Simulation summary

amorphous In-Ga-Zn oxide (In:Ga:Zn = 1:3:2), O atom (of those within 4 Å) whose 1s level changes most at an O vacancy (charge 0) by LAK with a full core hole on r²SCAN geometries (remark: such values missed their lab check; a learned potential made the glass) => O K-edge XANES onset at 0.25 Mb (mean of the 3 sites with 1 In and 2 Ga nearest neighbours, broadened by 1 eV, energy scale aligned to the measured ZnO peak) 531.88 eV, site-averaged O K-edge XANES onset energy (3 sites with 1 In, 2 Ga, and 1 Zn nearest neighbors, 0.25 Mb cross-section criterion, 1 eV broadening, energy scale aligned with the measured ZnO peak) 532.22 eV, spectral center of mass of the oxygen K-edge XAS within 528–548 eV, after 1 eV broadening and alignment to the measured ZnO peak, mean over 16 sites 538.63 eV, center of gravity of the O K-edge absorption spectrum between 528 and 548 eV (broadened by 1 eV, calibrated against the measured peak of ZnO, lowest of 16 sites) 538.25 eV, centre of gravity of the oxygen K-edge X-ray absorption from 528 to 548 eV, with 1 eV broadening and the energy scale set by the measured ZnO peak, largest of 16 site values 538.92 eV, dispersion (1 s.d.) of oxygen K-edge X-ray absorption centroids across 16 sites 0.18 eV
reaction Ru(Me-amd)* + O* → Ru* + CH3NC(CH3)(O)NCH3* on Ru(0001), Me-amd: N,N'-dimethylacetamidinate by harmonic transition-state theory on rev-vdW-DF2 (remark: this method missed its lab check on barriers; the saddle is only one stage's, and another may be higher; DFT didn't follow the whole path) => log10 of the site-normalized forward rate constant in s⁻¹ at unit coverages, 200 °C -13.2, log10 of the site-normalized forward rate constant in s⁻¹ at unit coverages, 300 °C -8.8, log10 of the site-normalized forward rate constant in s⁻¹ at unit coverages, 400 °C -5.7, log10 of the site-normalized backward rate constant in s⁻¹ at unit coverages, 300 °C 1.0
MoSi2 in I4/mmm, Li migration by the interstitial mechanism by RPBE on r²SCAN geometries (remark: not checked against measurements; may not be converged with the cell's size) => solution energy at the highest saddle point, relative to bulk Li 5.16 eV
gaseous Si(NHMe), name: (methylamido)silicon by PBE0-D3(BJ)//ωB97X-D3(BJ) (remark: not checked against measurements; a ground state's spin is unsure; the ion is at best metastable) => AEA 0.14 eV, vertical detachment energy (VDE) of the anion 0.38 eV
substitutional Al at the Hf site in amorphous HfO2 between two Pt(111) electrodes, in the a-HfO2 dielectric, 3.1 Å from the terminating plane of the electrode at interface 1, first shell of 6 O, density per area 9.9×10¹³ cm⁻² by LAK (remark: one site in one model; run without spin; not checked against measurements) => formation energy with E_F pinned to the electrode's Fermi level, against fcc Al and hcp Hf 2.09 eV
cubic yttrium sesquioxide in Ia-3, oxygen–yttrium divacancy (V_O–V_Y), defect charge -1, Y site with CN = 6, host d(Y–O) = 2.25–2.33 Å by r2SCAN (remark: such values missed their lab check) => initial-state O 1s core-level binding energy shift relative to the pristine crystal for an atom 3.7 Å from the defect center (2nd highest value among 3 inequivalent site types at that distance) 0.07 eV, oxygen 1s initial-state core-level shift (CLS) in binding energy with respect to the pristine crystal, for the one atom with the highest value among 3 inequivalent types 3.7 Å from the center of the defect 0.21 eV
amorphous mixed oxide of indium, gallium and zinc in the atomic proportions 3:1:1, In atom (bonded to 5 O and 1 H; to 5 O without the defect; 2.12 Å from the defect) at interstitial H (charge -1; as H on metal; nearest metals In at 1.9 Å, In at 2.1 Å, In at 2.9 Å, In at 3.2 Å and In at 3.7 Å) by r2SCAN (remark: such values missed their lab check, which had only other elements; a learned potential made the glass; usually not the lowest form at this charge; includes a lasting rearrangement of the glass) => ¹¹⁵In quadrupolar coupling constant C_Q 146 MHz, EFG asymmetry parameter η 0.42
Q³ α-cristobalite SiO2(101) surface (4.9 SiOH nm⁻²), band of the Si-O stretch of OH bonded to Si (mixed with the bend of OH bonded to Si; motion of the slab's own bonds; 3 modes per cell) at the reacting site before the step O-H* + SiMe2(NMe2)2 → O-SiMe(NMe2)2* + CH4, A_cell = 1.6 nm² by PBEsol (remark: not checked against measurements) => IR intensity per cell with the field normal to the surface 270 km/mol
non-crystalline InGaZnO4 formed by cooling at 270 kelvin per picosecond, Ga atom (neighbours O at 1.80, 1.83 and 1.90 Å; nearest metal In at 2.95 Å; 1.83 Å from the defect) with the most spin in its sphere at an O vacancy (charge +1; the missing O was bonded to 2 In and 1 Ga; nearest metals Ga at 1.8 Å, In at 2.0 Å, In at 2.5 Å, Ga at 3.5 Å and In at 3.5 Å) by LAK on r²SCAN geometries (remark: a learned potential made the glass; this form is never the stable one in HSE06) => spin-up minus spin-down s-electron count in the atomic PAW sphere 0.114 electrons, spin-up minus spin-down p occupancy of the atom's PAW sphere 0.110 electrons, d contribution to the atomic spin moment inside the PAW sphere 0.003 electrons
gaseous SrCl2, name: strontium dichloride by binary-encounter-Bethe (BEB) theory on Hartree-Fock orbitals with an ωB97M-V threshold (remark: not checked against measurements) => Maxwell-averaged electron ionisation rate coefficient ⟨σv⟩ at T_e = 2 eV 4.6e-16 m³/s, Maxwell-averaged electron ionisation rate coefficient ⟨σv⟩ at T_e = 3 eV 3.7e-15 m³/s, Maxwell-averaged electron ionisation rate coefficient ⟨σv⟩ at T_e = 5 eV 2.2e-14 m³/s, Maxwell-averaged electron ionisation rate coefficient ⟨σv⟩ at T_e = 10 eV 9.7e-14 m³/s
gas-phase dissociative electron attachment e⁻ + InCp → In⁻ + Cp by r²SCAN-D4//ωB97X-D3(BJ) (remark: not checked against measurements; an atom's spin-orbit lowering may be too small) => E_th (thermochemical, 0 K) 2.66 eV
aqueous-phase [Mn(HO2)(H2O)5]2+, octahedral, quintet, ligand bound by 1 O, protonated at O; ligand, in any protonation state: peroxide by ωB97M-V/SMD//B3LYP-D4 with 12 explicit outer waters (remark: spin-contaminated) => combined IAO charge of all outer-sphere H2O molecules 0.79 e
oxygen vacancy near the a-Al2O3/a-InGaZn4O7 interface, 6.4 Å into the amorphous InGaZn4O7 from interface 1, total charge +2, reaction: H in the O vacancy + H on a nearby anion → the vacancy + H2 by r2SCAN (remark: one path at one site in one model; a doubtful saddle; no saddle lies above both ends; the products have a lower arrangement; not checked against measurements) => barrier height for the reverse reaction 0.00 eV
dissociative electron attachment to gas-phase WH2Cl4 yielding WHCl4⁻ + H by r²SCAN-D4//ωB97X-D3(BJ) (remark: not checked against measurements) => E_th (thermochemical, 0 K) -0.86 eV
InGaZnO4 (R3m) with Sn on 25% of the Ga sites (3.1×10²¹ cm⁻³), crystal with Ga and Zn in separate layers, periodic array of neutral dopants, at the undoped r2SCAN lattice, no spin-orbit coupling by HSE06 on r²SCAN geometries (remark: this method missed its lab check) => Burstein–Moss shift of the undoped host at the same electron concentration in the rigid-band approximation 2.012 eV, rigid-band electron optical effective mass of the undoped host at equal carrier density 0.637 m_0, unscreened ħω_p (undoped host, rigid bands, same electron concentration) 2.58 eV
CHCCH(ads) on Cu(111) by rev-vdW-DF2 => total net Bader charge summed over the adsorbate atoms -0.69 e, ΔΦ (after minus before adsorption) at one adsorbate per 0.9 nm² -0.34 eV, upper end of the adsorbate's harmonic vibrational spectrum 3044 cm^-1